- amorphous InGaZnO₄ generated with a cooling rate of 3 K/ps, O atom (bonded to 4 In; to 4 In and 1 Zn without the defect; 3.54 Å from the defect) at interstitial H (charge -1; as a hydroxyl; nearest metals Ga at 2.3 Å, Ga at 2.5 Å, In at 2.7 Å, In at 2.9 Å and Ga at 2.9 Å): r2SCAN (remark: not checked against measurements; a learned potential made the glass; it may ionize in a larger cell; metals trap two of the electrons, and in HSE06 such forms are almost never as stable as charge +1; includes a lasting rearrangement of the glass; without the cell's charged background, about 0.2 eV higher per unit of positive charge; with the core hole its sign may differ) O 1s XPS binding energy shift (initial-state approximation) referenced to the mean of all O sites in the defect-free film -0.01 eV, initial-state O 1s core-level binding energy shift relative to the same atom in the defect-free structure -0.04 eV